Simulation summary

crystal; symmetry; theory; result
Li2Co5AlO8; Immm; r²SCAN+U; "density 5.25 g/cm³; energy above competing phases 50 meV/atom"
Na2Ca2N; R-3m; optB86b-vdW; "density 1.67 g/cm³; energy above competing phases 7 meV/atom; states at Fermi level 0.38 per eV per atom"